Computed values

ionizing electron collision that splits a free BiO molecule to give O + Bi⁺ + 2e; CCSD(T)//ωB97X-D3(BJ) (remark: not checked against measurements; an atom's spin-orbit lowering may be too small); thermodynamic threshold energy at 0 K: 10.92 eV
the gas-phase dissociative electron attachment e⁻ + SbOCl2 → SbOCl + Cl⁻; CCSD(T)//ωB97X-D3(BJ) (remark: not checked against measurements); thermodynamic threshold energy at 0 K: -1.98 eV
Cl⁻ production by DEA to gas-phase TeCl4 with TeCl3 as the neutral fragment; r2SCAN-D4//ωB97X-D3(BJ) (remark: not checked against measurements); thermodynamic threshold energy at 0 K: -1.09 eV
gas-phase electron-impact dissociative ionization RuF2(CO) + e⁻ → CO⁺ + RuF2 + 2e⁻; r2SCAN-D4//ωB97X-D3(BJ) (remark: not checked against measurements); thermodynamic threshold energy at 0 K: 15.32 eV
gas-phase DI channel e⁻ + WH2F3 → 2e⁻ + WH2F2⁺ + F; B2GP-PLYP-D3(BJ)//ωB97X-D3(BJ) (remark: not checked against measurements); thermodynamic threshold energy at 0 K: 13.00 eV
the gas-phase ion-pair formation e⁻ + Ir(O)H2 → Ir(O)H⁺ + H⁻ + e⁻; B2GP-PLYP-D3(BJ)//ωB97X-D3(BJ) (remark: not checked against measurements); thermodynamic threshold energy at 0 K: 11.81 eV
O⁻ formation from gaseous SO2(OH) by electron-induced ion-pair dissociation, leaving SO(OH)⁺; ωB97M-V//ωB97X-D3(BJ) (remark: not checked against measurements); thermodynamic threshold energy at 0 K: 10.99 eV
gas-phase dissociative electron capture by [BH3(thf)] producing H⁻ and neutral [BH2(thf)], thf: tetrahydrofuran; r2SCAN-D4//ωB97X-D3(BJ) (remark: not checked against measurements); thermodynamic threshold energy at 0 K: 3.42 eV
gas-phase dissociative ionization e⁻ + RhCp(N2) → Rh(N2) + Cp⁺ + 2 e⁻; PBE0-D3(BJ)//ωB97X-D3(BJ) (remark: not checked against measurements; a ground state's spin is unsure); thermodynamic threshold energy at 0 K: 11.36 eV
I⁻ formation from gaseous SiCl2BrI by electron-induced ion-pair dissociation, leaving SiCl2Br⁺; r2SCAN-D4//ωB97X-D3(BJ) (remark: not checked against measurements); thermodynamic threshold energy at 0 K: 7.79 eV
gas-phase dissociative electron attachment e⁻ + Ta(OEt)2 → Ta(OEt) + OEt⁻; r2SCAN-D4//ωB97X-D3(BJ) (remark: not checked against measurements; a ground state's spin is unsure); thermodynamic threshold energy at 0 K: 4.00 eV
the gas-phase dissociative ionization e⁻ + BMe(NMe3) → B(NMe3) + CH3⁺ + 2 e⁻; CCSD(T)//ωB97X-D3(BJ) (remark: not checked against measurements); thermodynamic threshold energy at 0 K: 13.34 eV
F⁻ production by DEA to gas-phase MoFCl3 with MoCl3 as the neutral fragment; PBE0-D3(BJ)//ωB97X-D3(BJ) (remark: not checked against measurements); thermodynamic threshold energy at 0 K: 1.34 eV
gas-phase dissociative electron attachment e⁻ + Mo(MeCp)(CO)2(NO) → Mo(MeCp)(CO)2⁻ + NO; ωB97M-V//ωB97X-D3(BJ) (remark: not checked against measurements); thermodynamic threshold energy at 0 K: 1.66 eV
gas-phase dissociative electron attachment e⁻ + AlMe2(NHMe) → AlMe(NHMe)⁻ + CH3; CCSD(T)//ωB97X-D3(BJ) (remark: not checked against measurements); thermodynamic threshold energy at 0 K: 2.53 eV
the gas-phase dissociative ionization e⁻ + Ru(O2CH) → Ru⁺ + O2CH + 2 e⁻; CCSD(T)//ωB97X-D3(BJ) (remark: not checked against measurements; an atom's spin-orbit lowering may be too small); thermodynamic threshold energy at 0 K: 11.08 eV